According to HSE06 hybrid DFT, an In_{Sn} center in rutile SnO₂ (space group P4₂/mnm, tetragonal) (most favourable atomic arrangement for each defect charge) (remark: not checked against measurements) has a (+1/0) defect level above the top of the valence band of 0.28 eV, a pressure dependence of the (+1/0) level above E_V, d(E_T − E_V)/dP of -7 meV/GPa and a rate of change with pressure of E_C − E_T for the (+1/0) level of 62 meV/GPa.
According to DD-RSH-CAM, a Bᵢ center in wurtzite CdS (remark: a lower state may be missing; this method missed its lab check) has a (+3/+1) defect level above the top of the valence band of 1.85 eV, a (+3/+1) defect level below the bottom of the conduction band of 0.96 eV, a (+1/0) defect level above the top of the valence band of 2.55 eV and a donor ionization energy (+1/0) of 0.26 eV.